{"formula": "Ag2GeS3", "sg": "Cc", "xc": "r2SCAN", "electron polaron coupling constant α": 0.393, "polaron binding energy for electrons [meV]": 11, "e⁻ polaron eff. mass [m₀]": 0.18, "hole Fröhlich parameter α_h": 0.879, "polaron binding energy E_p (holes) [meV]": 24, "mean LO phonon frequency ω_LO [meV]": 27}
{"formula": "YScOSe2", "sg": "P4/nmm", "xc": "r2SCAN", "vib. free energy (50 K) [meV/atom]": 39, "vib. free energy (100 K) [meV/atom]": 36, "vib. free energy (200 K) [meV/atom]": 19, "vib. free energy (298 K) [meV/atom]": -8, "vib. free energy (600 K) [meV/atom]": -133, "vib. free energy (1000 K) [meV/atom]": -355}